Simulation summary

Calculations on tetragonal ordered Mo0.25W0.75 (P4/mmm) with SOGGA yield a theoretical E_gap of 0.00 eV. Calculations on tetragonal La4Ru4Si3Ge (I4mm) with DFT-r2SCAN yield a theoretical E_gap of 0.00 eV. With DFT-HSE06, we obtain for hexagonal SrHgSi (P6_3/mmc) (under uniaxial strain of +2.4% in the [0001] direction, other dimensions fixed) a theoretical E_gap of 0.00 eV. Calculations on BaAgAu2Zn (I-4m2) with WC yield a theoretical E_gap of 0.00 eV. With DFT-r2SCAN, we obtain for BeCd3S2Se2 (R3m) (+1% biaxial strain in the (10-10) plane, other dimensions held) a theoretical E_gap of 1.25 eV. Calculations on trigonal Ga4B2As3Sb3 (P3m1) ((0001) biaxial strain, ε_∥ = +1.5%, ε_⊥ = 0) with rSCAN yield a theoretical E_gap of 0.00 eV. With DFT-HSE06, we obtain for cubic SrPd4Ag (F-43m) a theoretical E_gap of 0.00 eV. Calculations on hexagonal Rb2Ga2SiGe (P-6m2) ((0001) plane strained biaxially by +3%) with DFT-HSE06 yield a theoretical E_gap of 0.41 eV.